| formula | space group | case | measured | method | remark | result |
|---|---|---|---|---|---|---|
| Ba₄LaNd₃N₄ | #107 | - | - | HSE06 | - | electronic DOS in a window of about ±0.4 eV centered on the Fermi energy 0.536 states/eV per atom; spin polarization ratio near the Fermi energy 32.41 %; largest on-site spin moment 2.981 Bohr magnetons |
| Ga3AlBAs5 | R3m | - | - | HSE06 | - | computed minimum vertical band gap 0.776 eV |
| TaFeAuAl | #216 | - | - | HSE06 | not the ground state | lowest zone-centre optic mode frequency (negative when imaginary) 130.5 cm-1 |
| Br₃F | #36 | at 4 GPa | - | LDA | - | lowest zone-centre optic mode frequency (negative when imaginary) 25.40 cm-1 |
| monoclinic Ba₂BiSbO₆ | - | +3% uniaxial strain along [100], other dimensions held | - | PBEsol | - | lowest zone-centre optic mode frequency (negative when imaginary) -31.31 cm-1; mean clamped-ion dielectric constant 5.588; orientationally averaged refractive index in the long-wavelength limit 2.364 |
| MnNiP₄ | #10 | - | - | TM | - | electronic DOS in a window of about ±0.2 eV centered on the Fermi energy 0.147 states/eV per atom |
| TiS | #194 | -1.6% biaxial strain in the (10-10) plane | unstrained TiS (NiAs type, P63/mmc): a = 3.3, c = 6.44 Å (low-temperature form); unstrained TiS (P63/mmc): density = 4.46 g/cm³ | r2SCAN | - | lattice parameter c 6.313 Å; crystal density 4.546 g/cm3; average nearest-neighbor distance ⟨dNN⟩ 2.455 Å; shortest S nearest-neighbour distance 2.455 Å; largest S–ligand distance in the first coordination shell 2.470 Å; out-of-plane strain normal to (10-10) 1.679 % |
| Ca₃Ga₃Ge₂SbO₁₄ | #150 | on the lattice of Sr3Ga3Ge2SbO14 | - | MACE-MPA-0 (machine-learned potential) | without LO-TO splitting | maximum zone-center phonon frequency (no LO-TO splitting) 727 cm-1 |
| Cd₆Se₃TeS₂ | #157 | - | - | HISS | - | computed band gap 2.2 eV |
| Sr2AlAu | Amm2 | - | - | r²SCAN+SOC | - | electronic DOS in a window of about ±0.2 eV centered on the Fermi energy 0.721 states/eV per atom; Fermi-surface average of vF 3.821 10⁵ m/s |
| MgAgBr3 | R-3 | - | - | PET-MAD-S 1.6 (machine-learned potential) | - | lowest zone-centre optic mode frequency (negative when imaginary) 19.76 cm-1 |
| ordered Si₂.₅Ge₀.₅P₄ | #9 | - | - | rev-vdW-DF2 | doubtful: it includes the strain energy of another functional's geometry | E_form 0.0 eV per atom |
| InGa₂B₂As₅ | #160 | - | - | PET-MAD-S 1.6 (machine-learned potential) | - | c44 48.01 GPa; Poisson's ratio from the Hill-averaged bulk and shear moduli 0.234; Vickers hardness predicted by an empirical model 7.492 GPa; longitudinal wave velocity of the polycrystalline aggregate 5.136 km s⁻¹; transverse sound velocity vt of the polycrystalline aggregate 3.027 km s⁻¹; Debye temperature from elastic constants 368.2 K |
| CN | Pnnm | +1% uniaxial strain along [010] | - | MACE-MPA-0+D3(BJ) (machine-learned potential) | - | strain energy per atom 0.680 meV/atom; uniaxial stress σ (positive in tension) 3.510 GPa |
| CrCu₃As₂ | #115 | - | - | r²SCAN+rVV10 | - | atomic volume 14 A^3/atom |
| Sr₃Ca₃Pt₃AgAu₂ | #5 | - | - | AM05 | - | E_form -0.6 eV per atom |
| ordered Mg₀.₅Cd₀.₅Se₀.₅S₀.₅ | #7 | - | - | r²SCAN+D4 | doubtful: it includes the strain energy of another functional's geometry | formation energy referenced to the Pc phases of MgCdSe₂ and MgCdS₂ 21.23 meV/atom |
| LuRhAu2 | P4/mmm | - | - | BEEF-vdW | - | E_form -0.7 eV per atom |
| GaAl₂As₃ | #44 | at 4 GPa | - | B3PW91 | - | computed band gap 2.4 eV |
| KMg₄P₃ | #166 | - | - | PET-MAD-S 1.6 (machine-learned potential) | - | atomic volume 23 A^3/atom |
| W2Ga | I4/mcm | - | - | r2SCAN | - | E_form 0.2 eV per atom |
| Li₂TeI₃Br₃ | #8 | - | - | HSE06+D3 | - | computed band gap 2.8 eV |
| Sc₃SnO | #221 | - | - | r2SCAN | - | lattice constant a 4.434 Å; crystal density 5.136 g/cm3; average nearest-neighbor distance ⟨dNN⟩ 2.401 Å; average distance from Sn to its 12 nearest neighbors 3.135 Å |
| Cu3Al5 | Cmm2 | - | - | PET-MAD-S 1.6 (machine-learned potential) | - | E_form -0.1 eV per atom |
| Mo₂N | #59 | - | Mo2N (phase not stated): formation enthalpy = -19.5 kcal/mol (298.15 K, combustion calorimetry) | MS-B86bl | - | E_form -0.2 eV per atom |
| Ba3La | Cmmm | - | - | MS1 | - | electronic DOS in a window of about ±0.2 eV centered on the Fermi energy 1.463 states/eV per atom |
| K2MgTiTe4 | I-42m | - | - | vdW-DF2 | - | E_form -1.0 eV per atom |
| Ba₂TlVO₆ | #87 | - | - | HSE06 | doubtful | Debye temperature from elastic constants 422.2 K |
| YLaSi₂ | #26 | - | - | HSE06 | - | computed band gap 0.0 eV |
| GaGeIO₆ | #149 | - | - | PBEsol | doubtful | mean clamped-ion dielectric constant 6.125; orientationally averaged refractive index in the long-wavelength limit 2.475 |
| Hf₂V₃Pt | #166 | +1.5% uniaxial strain along [0001] | - | r²SCAN+D3(BJ) | - | computed band gap 0.0 eV |
| SrScZn₄ | #47 | on the lattice of CaScZn4 | - | r2SCAN | - | electronic DOS in a window of about ±0.2 eV centered on the Fermi energy 0.527 states/eV per atom |